Simulation summary

[PET-OMat-S (machine-learned potential)] Ta5As4 in I4/m, (110) surface, 6.9 Å film: surface energy = 0.88 J m-2
[DFT-PBE] C54 TiSi2 in Fddd, (100) surface, t_film = 5.9 Å (remark: doubtful: it includes the strain energy of another functional's geometry): surface energy = 2.10 J m-2
[DFT-PBE] rhombohedral Ti4CN3 in R-3m, (11-20) surface, t_film = 6.0 Å: surface energy = 2.90 J m-2
[SCAN] tetragonal PbSnSe2 in P4/nmm, (100) surface, t_film = 6.5 Å (remark: doubtful: it includes the strain energy of another functional's geometry): surface energy = 0.41 J m-2